Simulation summary

DFT-r2SCAN run on Ti5Ga3 in P63/mcm, (10-11) surface, ending in Ga over Ti and Ti finished: work function = 4.16 eV
DFT-r2SCAN run on cerium platinum boride CePt₂B in P6₂22, (10-10) face, terminated by 2 Pt over CeB finished: work function = 3.98 eV
DFT-r2SCAN run on FeCo₃Ga₂ intermetallic in P-3m1, (0001) face, terminated by half a layer of Co over Ga finished: work function = 4.40 eV
DFT-r2SCAN run on magnesium cobalt rhodium boride Mg₂CoRh₅B₂ in P4/mbm, (110) face, terminated by MgRh₂ over B finished: work function = 4.52 eV